Calculated properties

HISS run on Ge dangling bond back-bonded to three Si atoms near the SiO2/relaxed Si0.75Ge0.25(001) interface, 0.5 Å into the Si0.75Ge0.25 from interface 2, total charge +1, reaction: Ge-H + H on an anion → bare Ge + H2 (remark: one path at one site in one model; may include a change elsewhere in the stack; the same calculation in HSE06 missed its lab check) finished: energy of the initial state relative to the neutral dangling bond alone, H2 in the gas and a hole at the valence edge of Si0.75Ge0.25 = -0.28 eV, energy of the transition state relative to the neutral dangling bond alone, H2 in the gas and a hole at the valence edge of Si0.75Ge0.25 = 0.48 eV, energy of the final state relative to the neutral dangling bond alone, H2 in the gas and a hole at the valence edge of Si0.75Ge0.25 = 0.12 eV